Calculated properties

Q: What does r2SCAN+rVV10 give for In₀.₆₆Zn₀.₁₆Ga₀.₁₁Sn₀.₀₇O₁.₄₆ glass (remark: a learned potential made the glass; this method failed its lab check; its conductivities tend to be low)?
A: The Allen-Feldman thermal conductivity at 300 K is 0.795 W/(m K) and the thermal diffusivity at 300 K is 0.314 mm²/s.

Task: estimate the r2SCAN+rVV10 result for amorphous LaScOxNy (La:Sc = 95:5, O:N = 81:19) (remark: a learned potential made the glass).
Answer: harmonic heat capacity (500 K) 0.359 J/(g K) and harmonic heat capacity (600 K) 0.365 J/(g K)

Q: What does DFT (r2SCAN) give for amorphous Si0.85Al0.15O1.925 (remark: a learned potential made the glass)?
A: The formation energy is -2.918 eV/atom.

Task: estimate the r2SCAN+rVV10 result for amorphous HfYZrOxNy (Hf:Y:Zr = 50:33:17, O:N = 78:22) (remark: a learned potential made the glass).
Answer: Cahill-Pohl minimum thermal conductivity at 300 K 0.93 W/(m K), Cahill-Pohl minimum thermal conductivity at high temperature 1.0 W/(m K), longitudinal speed of sound 5.19 km/s and transverse speed of sound 2.67 km/s

Q: What does DFT (r2SCAN) give for amorphous Se0.9Si0.1 (remark: a learned potential made the glass)?
A: The static dielectric constant is 7.201.

Task: estimate the r2SCAN+rVV10 result for amorphous Al0.39Hf0.37Mg0.24O1.565 (remark: a learned potential made the glass).
Answer: electronic dielectric constant 3.53 and static dielectric constant 13.9

Q: What does hybrid DFT (HSE06) give for Nb_Al in amorphous Al0.5N0.5 (mean of the individual site values) (remark: this method missed its lab check in oxides; a learned potential made the glass; only 1 of 6 sites gave a value)?
A: The vertical level above valence band (charge 0 to -1) is 4.38 eV and the vertical level below conduction band (charge 0 to -1) is -0.66 eV.

Q: What does hybrid DFT (HSE06) give for Cr_Mg in amorphous O0.6Si0.2Ca0.1Mg0.1 (mean of the individual site values) (remark: this method failed its lab check; a learned potential made the glass; HSE06 spreads holes too much in silica; only 3 of 6 sites gave a value)?
A: The effective correlation energy U (charge +2) is 1.38 eV.

Task: estimate the r2SCAN+rVV10 result for amorphous Si0.72N0.28 (2.377 g/cm3) (remark: a learned potential made the glass).
Answer: pressure -3.1 GPa

Task: estimate the r2SCAN with HSE06's shift result for amorphous Hf83Si11Y6 oxide (remark: a learned potential made the glass).
Answer: calculated Tauc gap 5.553 eV and refractive index at 633 nm 2.023

Q: What does hybrid DFT (HSE06) give for H_i in amorphous O0.6667Zr0.1667Si0.1667 (mean of the individual site values) (remark: this method failed its lab check; a learned potential made the glass; the carrier often lies away from the defect)?
A: The transition level above valence band (+1/0) is 4.78 eV, the transition level below conduction band (+1/0) is 0.79 eV, the transition level above valence band (0/-1) is 3.68 eV and the transition level below conduction band (0/-1) is 1.88 eV.

Task: estimate the DFT (r2SCAN) result for amorphous Ge28Se62S10 (remark: a learned potential made the glass).
Answer: static dielectric constant 6.999

Q: What does r2SCAN with HSE06's shift give for amorphous Si0.83B0.11P0.06O1.975 (remark: a learned potential made the glass)?
A: The calculated Tauc gap is 8.071 eV and the refractive index at 633 nm is 1.460.

Task: estimate the r2SCAN with HSE06's shift result for amorphous In0.54Sn0.31Si0.15O1.73 (remark: a learned potential made the glass).
Answer: refractive index at 633 nm 2.002

Q: What does DFT (r2SCAN) give for amorphous W56N39Zr5 (remark: a learned potential made the glass)?
A: The density is 14.2 g/cm³.

Q: What does DFT (r2SCAN) give for amorphous Ta0.73Y0.27O2.23 (remark: a learned potential made the glass)?
A: The static dielectric constant is 17.773.